DFT results

We ran r2SCAN on HSE06 geometries on an Al–vacancy defect pair (AlGa–VGa) in hexagonal gallium nitride (charge -1, spin 1, about C1 symmetry, nucleus: Ga with 4 N at 1.92 to 1.95 Å, 1.93 Å from the atom with the most spin) and found that its CQ(⁶⁹Ga) is -13.0 MHz and its local spin population from Voronoi analysis is -0.005 electrons.